Computed values

Calculations on NaBaAgSnS₄ in I4̄, no. 82 with DFT (r2SCAN) yield a Voigt–Reuss–Hill shear modulus of 14.24 GPa, an aggregate Young's modulus Y (VRH) of 38.21 GPa, a C11 of 73.14 GPa, a C12 of 37.00 GPa and a C13 of 26.54 GPa.
Calculations on MgTaRh₂ in Fm3̄m, no. 225 with MACE-MPA-0 (machine-learned potential) yield a Voigt–Reuss–Hill shear modulus of 28.92 GPa, an aggregate Young's modulus Y (VRH) of 82.13 GPa, a C11 of 173.0 GPa, a C12 of 170.4 GPa, a C44 of 90.12 GPa and a Voigt-Reuss-Hill Poisson ratio ν_VRH of 0.420.
With PET-MAD-S 1.6+D3(BJ) (machine-learned potential), we obtain for CsCdInCl₆ in P312, no. 149 a Voigt–Reuss–Hill shear modulus of 6.79 GPa, an aggregate Young's modulus Y (VRH) of 18.18 GPa, a C11 of 34.00 GPa, a C12 of 17.75 GPa, a C13 of 13.94 GPa and a C33 of 19.79 GPa.
Calculations on BaSrAg₂P₂ in P3̄m1, no. 164 with MACE-MPA-0 (machine-learned potential) yield a Voigt–Reuss–Hill shear modulus of 31.86 GPa, an aggregate Young's modulus Y (VRH) of 79.99 GPa, a C11 of 113.9 GPa, a C12 of 41.22 GPa, a C13 of 30.36 GPa and a C33 of 73.24 GPa.
Calculations on Ti2Cd in P63/mmc with MACE-MPA-0 (machine-learned potential) yield a Voigt–Reuss–Hill shear modulus of 51.14 GPa, an aggregate Young's modulus Y (VRH) of 132.3 GPa, a C11 of 193.8 GPa, a C12 of 86.14 GPa, a C13 of 49.30 GPa and a C33 of 206.5 GPa.
With DFT-PBEsol, we obtain for HgAl₂O₄ in P4̄2m, no. 111 a Voigt–Reuss–Hill shear modulus of 34.31 GPa, an aggregate Young's modulus Y (VRH) of 92.88 GPa, a C11 of 131.0 GPa, a C12 of 104.6 GPa and a C13 of 79.10 GPa.
Calculations on ZnTiO₃ (zinc metatitanate) in Pnma, no. 62 with DFT (r2SCAN) yield a Voigt–Reuss–Hill shear modulus of 104.0 GPa, an aggregate Young's modulus Y (VRH) of 268.8 GPa, a Voigt-Reuss-Hill Poisson ratio ν_VRH of 0.292, a speed of sound (longitudinal, polycrystalline) of 8.097 km s⁻¹ and a transverse acoustic velocity vT in polycrystalline form of 4.387 km s⁻¹.
With MACE-MPA-0 (machine-learned potential), we obtain for Pd₄AgGa in Cmmm, no. 65 a Voigt–Reuss–Hill shear modulus of 43.54 GPa, an aggregate Young's modulus Y (VRH) of 118.6 GPa, a Voigt-Reuss-Hill Poisson ratio ν_VRH of 0.362, a speed of sound (longitudinal, polycrystalline) of 4.334 km s⁻¹, a transverse acoustic velocity vT in polycrystalline form of 2.015 km s⁻¹ and a Debye temperature (elastic) of 270.6 K.
Calculations on CrFe₅Pt in R3m, no. 160 with SevenNet-l3i5 (machine-learned potential) yield a Voigt–Reuss–Hill shear modulus of 58.66 GPa, an aggregate Young's modulus Y (VRH) of 162.9 GPa, a C11 of 357.9 GPa, a C12 of 239.1 GPa, a C13 of 156.9 GPa and a C33 of 378.0 GPa.
Calculations on Cs2KRbTe6 in Cm with PET-OMAD-S (machine-learned potential) yield a Voigt–Reuss–Hill shear modulus of 8.17 GPa, an aggregate Young's modulus Y (VRH) of 20.97 GPa, a Voigt-Reuss-Hill Poisson ratio ν_VRH of 0.284, a speed of sound (longitudinal, polycrystalline) of 2.384 km s⁻¹, a transverse acoustic velocity vT in polycrystalline form of 1.310 km s⁻¹ and a Debye temperature (elastic) of 126.8 K.
Calculations on KBa₂O₆Cl in R3̄m, no. 166 with DFT-PBEsol yield a Voigt–Reuss–Hill shear modulus of 43.74 GPa, an aggregate Young's modulus Y (VRH) of 113.4 GPa, a median optical transition energy of 9.142 eV, a Voigt-Reuss-Hill Poisson ratio ν_VRH of 0.297 and a speed of sound (longitudinal, polycrystalline) of 5.318 km s⁻¹.
Calculations on Nb2IrGe2 in P4/mbm with MACE-MPA-0 (machine-learned potential) yield a Voigt–Reuss–Hill shear modulus of 68.03 GPa, an aggregate Young's modulus Y (VRH) of 181.6 GPa, a C11 of 280.1 GPa, a C12 of 170.9 GPa, a C13 of 154.3 GPa and a C33 of 186.8 GPa.